DFT-r2SCAN run on Nb6O (space group P-1) finished: net magnetization = 0.00 μ_B/atom
r2SCAN+rVV10 run on Tm₁₁Sb₂Te₂₀ (space group P2/m) (remark: 4f moments left out) finished: net magnetization = 0.00 μ_B/atom
DFT-r2SCAN run on AlTeI (space group Pnma) finished: net magnetization = 0.00 μ_B/atom
DFT-HSE06 run on HfScAgSe₂S₂ (space group P4₁22) finished: net magnetization = 0.00 μ_B/atom
DFT-r2SCAN run on Ti6TaSnO (space group Pmn21) finished: net magnetization = 0.00 μ_B/atom
r2SCAN+D4 run on CdO₂H₂ (space group P3̄m1) finished: net magnetization = 0.00 μ_B/atom
DFT-r2SCAN run on CaPoO₃ (space group Pna2₁) finished: net magnetization = 0.00 μ_B/atom
r2SCAN+rVV10 run on cesium sodium aluminum arsenide Cs₂NaAlAs₂ (space group Ibam) finished: net magnetization = 0.00 μ_B/atom
DFT-r2SCAN run on TaHf₄C₄N (space group C2/m) finished: net magnetization = 0.00 μ_B/atom
DFT-r2SCAN run on nickel gallium silicide NiGaSi (space group F4̄3m) finished: net magnetization = 0.00 μ_B/atom
DFT-r2SCAN run on actinium ruthenium germanide AcRu₂Ge₂ (space group I4/mmm) finished: net magnetization = 0.00 μ_B/atom
DFT-r2SCAN run on SrSiO₄H₂ (space group P2₁2₁2₁) finished: net magnetization = 0.00 μ_B/atom